Simulation summary

| crystal | space group | system | functional | remark | result |
|---|---|---|---|---|---|
| ScAgSrSe<sub>3</sub> | P2<sub>1</sub>/m | - | HSE06+SOC | - | Seebeck coefficient along the maximum-conductivity direction at zero doping and T = 600 K 138 μV K⁻¹; intrinsic S at T = 600 K along the principal axis with the second-largest σ -783 μV K⁻¹; zero-doping Seebeck coefficient at 600 K in the third most conductive principal direction 129 μV K⁻¹ |
| Bi<sub>2</sub>Pd<sub>2</sub>ZrMg | I-42d | - | r²SCAN | - | electric field gradient V<sub>zz</sub> at Zr -0.37 ×10²¹ V/m²; zirconium electric field gradient (EFG) asymmetry parameter 0.00 |
| rhombohedral perovskite lanthanum aluminate | - | complex of nitrogen replacing oxygen and nitrogen replacing oxygen (N<sub>O</sub>–N<sub>O</sub>) | HSE06 | - | E<sub>bind</sub> ((N<sub>O</sub>-N<sub>O</sub>)<sup>3+</sup> from N<sub>O</sub><sup>0</sup> + N<sub>O</sub><sup>3+</sup>, positive = bound) 3.58 eV; E<sub>bind</sub> ((N<sub>O</sub>-N<sub>O</sub>)<sup>+</sup> from N<sub>O</sub><sup>0</sup> + N<sub>O</sub><sup>+</sup>, positive = bound) 2.28 eV; E<sub>bind</sub> ((N<sub>O</sub>-N<sub>O</sub>)<sup>2-</sup> from N<sub>O</sub><sup>-</sup> + N<sub>O</sub><sup>-</sup>, positive = bound) -0.20 eV |
| HgBaCsBr<sub>5</sub> | C2/c | - | r2SCAN+rVV10 | - | electric field gradient V<sub>zz</sub> at Hg -9.71 ×10²¹ V/m²; mercury electric field gradient (EFG) asymmetry parameter 0.42; magnitude of the Hg quadrupole coupling constant 90.9 MHz; highest Hg NQR frequency 46.8 MHz |
| Hf<sub>3</sub>CeO<sub>8</sub> | P-1 | interstitial oxygen (O<sub>i</sub>), under the most favorable growth conditions for the defect | r2SCAN with HSE06 band edges | - | formation energy in the +2 charge state with the Fermi level at the valence band maximum 0.82 eV; formation energy in the +1 charge state with the Fermi level at the valence band maximum 1.51 eV |
| IrNiKF<sub>6</sub> | Imma | 193Ir Mössbauer spectrum | r²SCAN | - | quadrupole splitting ΔE<sub>Q</sub> of Ir 1.47 mm/s; electric field gradient V<sub>zz</sub> at Ir 9.37 ×10²¹ V/m²; iridium electric field gradient (EFG) asymmetry parameter 0.29 |
| monolayer GeBi<sub>2</sub>Te<sub>4</sub> stacked on monolayer platinum disulfide | - | - | HSE06 with a spin-orbit shift | - | computed bandgap of PtS<sub>2</sub> 2.621 eV; computed bandgap of GeBi<sub>2</sub>Te<sub>4</sub> 0.532 eV |
| Ir<sub>3</sub>Nb | P6<sub>3</sub>/mmc | - | r²SCAN | - | magnitude of the Ir quadrupole coupling constant 205 MHz; highest Ir NQR frequency 107 MHz |
| IrMnTi<sub>2</sub> | P4/mmm | - | r²SCAN | - | electric field gradient V<sub>zz</sub> at Ir -11.8 ×10²¹ V/m²; iridium electric field gradient (EFG) asymmetry parameter 0.00; magnitude of the Ir quadrupole coupling constant 233 MHz; highest Ir NQR frequency 117 MHz |
| layered perovskite Ti<sub>2</sub>Ca<sub>3</sub>O<sub>7</sub> | - | holes | HSE06+SOC | The holes are so heavy that they may hop rather than move in bands, which the calculation assumes | maximum PF/τ at 600 K 19 ×10¹⁰ W/(m K² s); maximum PF/τ at 900 K 20 ×10¹⁰ W/(m K² s) |
| HgRb<sub>2</sub>BrCl<sub>3</sub> | Immm | - | r2SCAN+rVV10 | - | electric field gradient V<sub>zz</sub> at Hg -8.78 ×10²¹ V/m²; mercury electric field gradient (EFG) asymmetry parameter 0.19 |
| a-Si<sub>0.4</sub>N<sub>0.4</sub>O<sub>0.2</sub> | - | interstitial calcium (Ca<sub>i</sub>) | HSE06 | this method failed its lab check in oxides; a learned potential made the glass; the carrier often lies away from the defect | std. dev. of the +1/0 charge transition level (above VBM, over sites) 0.43 eV |
| Mo<sub>2</sub>Sr<sub>5</sub>N<sub>7</sub> | P-1 | - | HSE06+SOC | - | S<sub>undoped</sub>(900 K) with DOS scattering -1110 μV K⁻¹ |
| Ba<sub>4</sub>AsS<sub>2</sub> | Cmcm | - | HSE06 | - | computed smallest valence-to-conduction band separation at the same k-point 0.32 eV |
| barium digermanate (BaGe<sub>2</sub>O<sub>5</sub>) | Cmce | neutral germanium monovacancy (V<sub>Ge</sub>), Wyckoff position 8f (0, -0.0, 0.36), in the Ge-rich limit | r²SCAN | - | defect formation energy 7.98 eV |
| MnCa<sub>2</sub>SrCl<sub>8</sub> | P2/m | - | r2SCAN+SOC | - | Mn orbital moment for magnetization along [104] 0.004 μB; orbital moment of Mn with magnetisation in the [1 0 −0.23] direction 0.004 μB |
| In<sub>6</sub>Pt<sub>4</sub>La | I-42m | - | r²SCAN | - | electric field gradient V<sub>zz</sub> at Pt 9.05 ×10²¹ V/m²; platinum electric field gradient (EFG) asymmetry parameter 0.95 |
| Hf<sub>2</sub>N<sub>2</sub>S | Immm | manganese replacing hafnium (Mn<sub>Hf</sub>), under the most favorable growth conditions for the defect | r2SCAN with HSE06 band edges | further charges may be stable | ΔH<sub>f</sub> (E<sub>F</sub> = E<sub>VBM</sub> + E<sub>g</sub>/2) 1.44 eV |
| RuVAs | F-43m | electrons | HSE06+SOC | - | maximum PF/τ at 900 K 140 ×10¹⁰ W/(m K² s) |
| InFe<sub>8</sub>Hf<sub>3</sub> | R3m | - | r2SCAN+SOC | - | anisotropy constant K -0.58 MJ/m³; magnetocrystalline anisotropy (MCA) -0.079 meV per magnetic atom |
| IrNi<sub>4</sub>Y<sub>2</sub>As<sub>3</sub> | P-4m2 | 193Ir Mössbauer spectrum | r²SCAN | - | quadrupole splitting ΔE<sub>Q</sub> of Ir -1.63 mm/s; electric field gradient V<sub>zz</sub> at Ir -10.6 ×10²¹ V/m²; iridium electric field gradient (EFG) asymmetry parameter 0.00 |
| Al<sub>2</sub>Y<sub>3</sub>Ge<sub>2</sub> | Immm | - | r²SCAN | - | net magnetic moment μ 0.00 μB/atom |
| CaMg<sub>2</sub>P<sub>2</sub>O<sub>8</sub> | P-3 | at a temperature of 300 K | r²SCAN | - | median relaxation time τ of the heat carriers 3.3 ps |
| wurtzite-kesterite copper zinc silicon sulfide | - | silicon monovacancy (V<sub>Si</sub>) | HSE06 | - | (0/-) level relative to the valence band maximum 0.99 eV; (0/-) level's depth below the conduction band minimum 2.06 eV |